Task: estimate the RPBE on rescaled r2SCAN geometries result for a free-standing (101) nanofilm (thickness 0.59 nm) of molybdenum disilicide (I4/mmm) (slab of 6 atomic layers cleaved to leave Si 0.99 Å above the underlying Mo plane on each face, upper face carrying an ordered array of 7.4 N adatoms per nm²) (remark: not checked against measurements; partly reconstructed from the ideal cut).
Answer: adsorption energy per N atom (against ½ N2, negative if bound, without zero-point energy) -0.24 eV